Calculated properties

Q: What does PET-OMat-S (machine-learned potential) give for Sr2Fe2BiSbN (Cm)?
A: The volume is 22.5 Å³ per atom.

Task: estimate the GGA-PBEsol result for W₅Al₂C₃ (R-3m) (biaxial ε∥ = -3%, (11-20) plane).
Answer: volume 12.2 Å³ per atom